Computed values

We ran DFT-HSE06 on In2AlGaAs3Sb (Pm) (remark: doubtful: it includes the strain energy of another functional's geometry) and found that its energy of mixing from In2Ga2As3Sb and In2Al2As3Sb in the Pm structure is -3.171 meV/atom.